Computed values

| crystal | space group | case | theory | remark | result | experiment |
|---|---|---|---|---|---|---|
| MgNiO3 | R-3 | - | GGA-PBEsol | doubtful | low-frequency dielectric constant 13 | - |
| Ta2Mo2CN | P-3m1 | B substituting for C, 1 in 4 | r2SCAN meta-GGA | - | lattice parameter along the a axis 3.106 angstrom; c-axis lattice parameter 9.436 angstrom; doped-site bond distance d_avg, averaged over the 6 nearest neighbours 2.201 angstrom; ΔV/V (per-atom volumes) 0.622 % | - |
| tetragonal Si4C(101) slab | I41/amd, tetragonal | 10.4 Å film | HSE12s | - | computed electronic band gap 0.0 eV | Si0.8C0.2 (alloy, amorphous): band gap = 2.0 eV (film, plasma-deposited from SiH4 and C2H4) |
| Rb2AgAuH6 | I4/mmm | neutral Ag vacancy, 40-atom cell, from the pure elements | r2SCAN meta-GGA | - | ΔE_f 1.6 eV | - |
| hexagonal YZrCu2Ga2 | P-6m2, hexagonal | - | PET-OMat-S (machine-learned potential) | - | softest optical mode frequency at q = 0 (negative if unstable) 76.09 cm⁻¹ | - |
| triclinic KZnB3O6 | P-1, triclinic | Bi_Zn defect, 1 in 4 | r2SCAN meta-GGA | - | computed widest DOS gap near the Fermi level E_F 2.188 eV; computed electronic gap between occupied and empty levels 1.486 eV | - |
| monoclinic W2Sn2S7Se | Cm, monoclinic | Sn_W^{0} defect, 36-atom cell | r2SCAN meta-GGA | - | DOS within ~0.4 eV of E_F 0.244 states/eV per atom | - |
| rhombohedral ordered Ba0.5Sr0.5F(11-20) slab | R-3m, rhombohedral | 4.4 Å film | r2SCAN meta-GGA | - | work function φ 2.1 eV | - |
| monoclinic NbPt7 | C2/m, monoclinic | H_i^{0} defect, 32-atom cell | r2SCAN meta-GGA | - | DOS within ~0.4 eV of E_F 0.718 states/eV per atom | - |
| tetragonal Ba3Nb2S7 | I4/mmm, tetragonal | Va_S^{0} defect (site 1 of 3), 24-atom cell, from the pure elements | r2SCAN meta-GGA | - | ΔE_f 2.8 eV | - |
| tetragonal VPdNi6 | P4/mmm, tetragonal | - | optPBE-vdW | - | DOS within ~0.4 eV of E_F 1.387 states/eV per atom; highest spin moment of any atom 0.000 Bohr magnetons | - |
| Cd3Zn3S2Se4 | P3m1 | neutral Se-on-S antisite (next to 4 Cd), 48-atom cell | HSE06 hybrid DFT | - | computed widest DOS gap near the Fermi level E_F 1.788 eV; computed electronic gap between occupied and empty levels 1.788 eV | - |